Simulation summary

Formula; Case; Theory; Remark; A_iso(1H) of the atom with the highest spin population, q = +1 [MHz]
O on N's site with added H near the interface of Al2O3 on Al0.25Ga0.75N(0001); 3.6 Å deep in Al0.25Ga0.75N, interface 1, Ga-face (0001) Al0.25Ga0.75N/Al2O3; hybrid DFT (HSE06); "one site in one model; the passivant doesn't stay bonded at the defect; this method missed its lab check"; 1128.0